Simulation summary

crystal & symmetry & method & result \\
\hline
Ba2 O16 Zr7 & #148 & r2SCAN & conduction-band density-of-states effective mass 6.0 m0; conduction-band effective DOS at 300 K 3.7e+20 cm⁻³; energy separation to the next conduction band 0.23 eV; hole eff. mass 3.3 m0; m$_h$* (DOS) 3.7 m0; effective DOS N$_v$ (T = 300 K) 1.8e+20 cm⁻³ \\
Ir2 Nb1 Sb2 Sc1 & #31 & r2SCAN & conduction-band density-of-states effective mass 1.0 m0; conduction-band effective DOS at 300 K 2.7e+19 cm⁻³; energy separation to the next conduction band 0.00 eV; hole eff. mass 0.69 m0; m$_h$* (DOS) 1.7 m0; effective DOS N$_v$ (T = 300 K) 5.3e+19 cm⁻³ \\
Sr3CaSb2S & Immm & r2SCAN+rVV10 & conduction-band density-of-states effective mass 0.37 m0; conduction-band effective DOS at 300 K 5.7e+18 cm⁻³; energy separation to the next conduction band 0.21 eV; hole eff. mass 0.56 m0; m$_h$* (DOS) 0.85 m0; effective DOS N$_v$ (T = 300 K) 2e+19 cm⁻³ \\
Cs1 Np3 O12 Rb2 & #166 & r2SCAN & conduction-band density-of-states effective mass 17 m0; conduction-band effective DOS at 300 K 1.8e+21 cm⁻³; energy separation to the next conduction band 0.01 eV; hole eff. mass 5.1 m0; m$_h$* (DOS) 4.7 m0; effective DOS N$_v$ (T = 300 K) 2.6e+20 cm⁻³ \\
K3Y3NpSe8 & R-3m & r2SCAN+rVV10 & conduction-band density-of-states effective mass 6.4 m0; conduction-band effective DOS at 300 K 4e+20 cm⁻³; energy distance to the next-lowest conduction band with the same spin orientation 0.06 eV; hole eff. mass 5.9 m0; m$_h$* (DOS) 4.9 m0; effective DOS N$_v$ (T = 300 K) 2.7e+20 cm⁻³ \\
Cr2 Mn1 O8 Ta1 & #65 & r2SCAN+U & conduction-band density-of-states effective mass 6.9 m0; conduction-band effective DOS at 300 K 4.6e+20 cm⁻³; energy distance to the next-lowest conduction band with the same spin orientation 1.04 eV; hole eff. mass 3.0 m0; m$_h$* (DOS) 6.3 m0; effective DOS N$_v$ (T = 300 K) 4e+20 cm⁻³ \\
C$_{14}$H$_{19}$NO$_5$ & #1 & r2SCAN+rVV10 & conduction-band density-of-states effective mass 17 m0; conduction-band effective DOS at 300 K 1.8e+21 cm⁻³; energy separation to the next conduction band 1.20 eV; hole eff. mass 8.4 m0; m$_h$* (DOS) 9.4 m0; effective DOS N$_v$ (T = 300 K) 7.2e+20 cm⁻³ \\
Ba3 Gd1 Ir1 O6 & #167 & r2SCAN & conduction-band density-of-states effective mass 3.1 m0; conduction-band effective DOS at 300 K 1.4e+20 cm⁻³; energy distance to the next-lowest conduction band with the same spin orientation 0.29 eV; hole eff. mass 5.7 m0; m$_h$* (DOS) 10 m0; effective DOS N$_v$ (T = 300 K) 8.5e+20 cm⁻³ \\
C14H9MnO7 & P-1 & r2SCAN+rVV10 & conduction-band density-of-states effective mass 11 m0; conduction-band effective DOS at 300 K 9e+20 cm⁻³; energy separation to the next conduction band 0.13 eV; m$_h$* (DOS) 16 m0; effective DOS N$_v$ (T = 300 K) 1.6e+21 cm⁻³; valence-band separation E$_{v1}$ − E$_{v2}$ 0.01 eV \\
Ag2 Cd1 F8 Hg1 & #22 & r2SCAN & conduction-band density-of-states effective mass 6.8 m0; conduction-band effective DOS at 300 K 4.5e+20 cm⁻³; energy distance to the next-lowest conduction band with the same spin orientation 0.03 eV; absolute energy difference between the majority- and minority-spin conduction band edges 1.21 eV; hole eff. mass 5.0 m0; m$_h$* (DOS) 4.9 m0 \\
Al2 Cl8 Cs1 Hg1 & #148 & r2SCAN+rVV10 & conduction-band density-of-states effective mass 1.4 m0; conduction-band effective DOS at 300 K 4.4e+19 cm⁻³; energy distance to the next-lowest conduction band with the same spin orientation 3.87 eV; absolute energy difference between the majority- and minority-spin conduction band edges 3.79 eV; hole eff. mass 15 m0; m$_h$* (DOS) 13 m0 \\
KTeOF3 & P42/n & r2SCAN & conduction-band density-of-states effective mass 1.3 m0; conduction-band effective DOS at 300 K 3.6e+19 cm⁻³; energy separation to the next conduction band 0.42 eV; hole eff. mass 5.5 m0; m$_h$* (DOS) 12 m0; effective DOS N$_v$ (T = 300 K) 1e+21 cm⁻³ \\
RaY2F8 & C2/m & r2SCAN & conduction-band density-of-states effective mass 0.86 m0; conduction-band effective DOS at 300 K 2e+19 cm⁻³; energy separation to the next conduction band 0.47 eV; hole eff. mass 18 m0; m$_h$* (DOS) 12 m0; effective DOS N$_v$ (T = 300 K) 1.1e+21 cm⁻³ \\
Cr1 In1 O6 W1 & #163 & r2SCAN+U & conduction-band density-of-states effective mass 1.9 m0; conduction-band effective DOS at 300 K 6.7e+19 cm⁻³; energy distance to the next-lowest conduction band with the same spin orientation 0.33 eV; hole eff. mass 9.4 m0; m$_h$* (DOS) 9.6 m0; effective DOS N$_v$ (T = 300 K) 7.4e+20 cm⁻³ \\
In2 O6 V1 Zn1 & #1 & r2SCAN+U & conduction-band density-of-states effective mass 1.8 m0; conduction-band effective DOS at 300 K 5.9e+19 cm⁻³; energy distance to the next-lowest conduction band with the same spin orientation 0.32 eV; absolute energy difference between the majority- and minority-spin conduction band edges 0.51 eV; hole eff. mass 5.7 m0; m$_h$* (DOS) 5.7 m0 \\
Ag2 Pu1 Te4 Tl2 & #12 & r2SCAN+rVV10 & conduction-band density-of-states effective mass 4.6 m0; conduction-band effective DOS at 300 K 2.5e+20 cm⁻³; energy distance to the next-lowest conduction band with the same spin orientation 0.01 eV; hole eff. mass 0.92 m0; m$_h$* (DOS) 1.5 m0; effective DOS N$_v$ (T = 300 K) 4.7e+19 cm⁻³ \\
Cl6 Cs2 Ga1 V1 & #225 & r2SCAN+U+rVV10 & conduction-band density-of-states effective mass 13 m0; conduction-band effective DOS at 300 K 1.1e+21 cm⁻³; energy distance to the next-lowest conduction band with the same spin orientation 1.14 eV; hole eff. mass 0.64 m0; m$_h$* (DOS) 1.3 m0; effective DOS N$_v$ (T = 300 K) 3.6e+19 cm⁻³ \\
NaCu$_2$(SO$_4$)$_2$(OH)·H$_2$O & #8 & r2SCAN & conduction-band density-of-states effective mass 19 m0; conduction-band effective DOS at 300 K 2e+21 cm⁻³; energy distance to the next-lowest conduction band with the same spin orientation 3.47 eV; hole eff. mass 9.6 m0; m$_h$* (DOS) 9.1 m0; effective DOS N$_v$ (T = 300 K) 6.9e+20 cm⁻³ \\
Co3 Li2 Mn1 O8 & #12 & r2SCAN+U & conduction-band density-of-states effective mass 7.8 m0; conduction-band effective DOS at 300 K 5.5e+20 cm⁻³; energy distance to the next-lowest conduction band with the same spin orientation 0.07 eV; hole eff. mass 2.8 m0; m$_h$* (DOS) 2.7 m0; effective DOS N$_v$ (T = 300 K) 1.1e+20 cm⁻³ \\
Ba2 Hf1 O2 S2 & #139 & r2SCAN & conduction-band density-of-states effective mass 1.8 m0; conduction-band effective DOS at 300 K 6.2e+19 cm⁻³; energy separation to the next conduction band 0.00 eV; hole eff. mass 0.79 m0; m$_h$* (DOS) 1.6 m0; effective DOS N$_v$ (T = 300 K) 5e+19 cm⁻³ \\
ZnCoP2O7 & P21/c & r2SCAN+U & conduction-band density-of-states effective mass 26 m0; conduction-band effective DOS at 300 K 3.3e+21 cm⁻³; energy distance to the next-lowest conduction band with the same spin orientation 0.08 eV; hole eff. mass 37 m0; m$_h$* (DOS) 13 m0; effective DOS N$_v$ (T = 300 K) 1.1e+21 cm⁻³ \\
Ag2 Bi1 Cl6 Cs1 & #146 & r2SCAN+rVV10 & conduction-band density-of-states effective mass 1.4 m0; conduction-band effective DOS at 300 K 4.1e+19 cm⁻³; energy separation to the next conduction band 0.43 eV; hole eff. mass 1.6 m0; m$_h$* (DOS) 5.9 m0; effective DOS N$_v$ (T = 300 K) 3.6e+20 cm⁻³ \\
Fr2 I6 W1 & #225 & r2SCAN+U+rVV10 & conduction-band density-of-states effective mass 3.2 m0; conduction-band effective DOS at 300 K 1.4e+20 cm⁻³; energy distance to the next-lowest conduction band with the same spin orientation 1.13 eV; hole eff. mass 1.2 m0; m$_h$* (DOS) 3.0 m0; effective DOS N$_v$ (T = 300 K) 1.3e+20 cm⁻³ \\
F5 O7 V6 & #1 & r2SCAN+U & conduction-band density-of-states effective mass 2.0 m0; conduction-band effective DOS at 300 K 7.1e+19 cm⁻³; energy distance to the next-lowest conduction band with the same spin orientation 0.22 eV; absolute energy difference between the majority- and minority-spin conduction band edges 1.61 eV; hole eff. mass 4.6 m0; m$_h$* (DOS) 4.1 m0 \\